First-principles data

With AM05, we obtain for the (001) surface of GeSi2 (C2/c, #15) (H-terminated 16.2 Å slab) (remark: doubtful: it includes the strain energy of another functional's geometry) a surface energy γ relative to the bulk crystal and gas-phase H2 of 0.114 J m⁻².
Calculations on the (110) surface of BC8 Ge (H-terminated 4.9 Å slab) with PBEsol yield a surface energy γ relative to the bulk crystal and gas-phase H2 of 0.373 J m⁻².
With PBEsol, we obtain for the (001) surface of diamond cubic Si (Fd-3m, #227) (H-terminated 13.6 Å slab) a surface energy γ relative to the bulk crystal and gas-phase H2 of 0.488 J m⁻².
Calculations on the (010) surface of SnSi2Ge3 (Imm2, #44) (H-terminated 18.2 Å slab) with PET-OMat-S+D3(BJ) (machine-learned potential) yield a surface energy γ relative to the bulk crystal and gas-phase H2 of 0.347 J m⁻².
With PBEsol, we obtain for the (0001) surface of SnGe (R-3m) (21.2 Å film, hydrogen-capped) a surface energy γ relative to the bulk crystal and gas-phase H2 of 0.427 J m⁻².
Calculations on the (100) surface of SiSn (Pmm2) (6.3 Å film, hydrogen-capped) with PBEsol yield a surface energy γ relative to the bulk crystal and gas-phase H2 of 0.259 J m⁻².
Calculations on the (100) surface of Ge2Si (Pmn2_1, #31) (H-terminated 3.9 Å slab) with LDA yield a surface energy γ relative to the bulk crystal and gas-phase H2 of 0.215 J m⁻².
With PBEsol, we obtain for the (010) surface of SnGe5 (Imm2, #44) (H-terminated 18.5 Å slab) a surface energy γ relative to the bulk crystal and gas-phase H2 of 0.390 J m⁻².
Calculations on the (11-20) surface of SnSi3 (R3m) (6.1 Å film, hydrogen-capped) with PET-OMat-S (machine-learned potential) yield a surface energy γ relative to the bulk crystal and gas-phase H2 of 0.047 J m⁻².
Calculations on the (11-20) surface of SnSi5 (P3m1, #156) (H-terminated 4.0 Å slab) with r²SCAN yield a surface energy γ relative to the bulk crystal and gas-phase H2 of 0.110 J m⁻².
Calculations on the (100) surface of ordered Sn0.25Si0.25Ge0.5 (C2/m, #12) (H-terminated 6.8 Å slab) with PET-MAD-S 1.6 (machine-learned potential) yield a surface energy γ relative to the bulk crystal and gas-phase H2 of 0.322 J m⁻².
With PET-OMat-S (machine-learned potential), we obtain for the (001) surface of ordered Si0.5Ge0.5 (C2/m, #12) (H-terminated 13.4 Å slab) a surface energy γ relative to the bulk crystal and gas-phase H2 of 0.259 J m⁻².
With PBEsol, we obtain for the (110) surface of 3C-SiC (H-terminated 9.2 Å slab) a surface energy γ relative to the bulk crystal and gas-phase H2 of -0.043 J m⁻².
Calculations on the (100) surface of Si3GeSn2 (Imm2, #44) (H-terminated 6.2 Å slab) with MACE-MPA-0 (machine-learned potential) yield a surface energy γ relative to the bulk crystal and gas-phase H2 of 0.196 J m⁻².
With PBEsol, we obtain for the (010) surface of SnGeSi4 (Imm2, #44) (H-terminated 6.0 Å slab) a surface energy γ relative to the bulk crystal and gas-phase H2 of 0.183 J m⁻².
Calculations on the (10-10) surface of hexagonal diamond Sn (P63/mmc) (11.9 Å film, hydrogen-capped) with PBE+D3 (remark: doubtful: it includes the strain energy of another functional's geometry) yield a surface energy γ relative to the bulk crystal and gas-phase H2 of 0.521 J m⁻².
Calculations on the (11-20) surface of ordered Si0.5Ge0.25Sn0.25 (R3m, #160) (H-terminated 8.2 Å slab) with PBEsol (remark: doubtful: it includes the strain energy of another functional's geometry) yield a surface energy γ relative to the bulk crystal and gas-phase H2 of 0.144 J m⁻².
With revPBE, we obtain for the (10-10) surface of lonsdaleite (C) (P6_3/mmc, #194) (H-terminated 8.7 Å slab) (remark: doubtful: it includes the strain energy of another functional's geometry) a surface energy γ relative to the bulk crystal and gas-phase H2 of -0.588 J m⁻².
Calculations on the (100) surface of ordered Ge0.25Si0.75 (P2/m, #10) (H-terminated 6.4 Å slab) with PET-OMAD-S (machine-learned potential) yield a surface energy γ relative to the bulk crystal and gas-phase H2 of 0.181 J m⁻².
Calculations on the (10-10) surface of Ge3Sn (P-3m1) (10.8 Å film, hydrogen-capped) with PBEsol yield a surface energy γ relative to the bulk crystal and gas-phase H2 of 0.327 J m⁻².
Calculations on the (11-20) surface of Ge2Sn (P-3m1, #164) (H-terminated 6.3 Å slab) with PBEsol yield a surface energy γ relative to the bulk crystal and gas-phase H2 of 0.373 J m⁻².
Calculations on the (001) surface of SnGeSi (C2/m, #12) (H-terminated 5.3 Å slab) with PBEsol yield a surface energy γ relative to the bulk crystal and gas-phase H2 of 0.543 J m⁻².
With PBEsol, we obtain for the (11-20) surface of GeSi5 (P3m1, #156) (H-terminated 3.9 Å slab) a surface energy γ relative to the bulk crystal and gas-phase H2 of 0.189 J m⁻².
With LDA, we obtain for the (10-10) surface of ordered Ge0.75Si0.25 (P6_3mc, #186) (H-terminated 10.3 Å slab) (remark: doubtful: it includes the strain energy of another functional's geometry) a surface energy γ relative to the bulk crystal and gas-phase H2 of 0.155 J m⁻².